First-principles data

Task: estimate the r²SCAN result for AgSnP (R3m).
Answer: softest optical mode frequency at q = 0 (negative if unstable) 57.48 cm^-1

Q: What does r²SCAN give for LuZnPO (R-3m) (-0.8% uniaxial strain along [1-100])?
A: The softest optical mode frequency at q = 0 (negative if unstable) is 81.42 cm^-1, the ⟨ε∞⟩ is 7.780 and the long-wavelength index of refraction (isotropic average) is 2.789.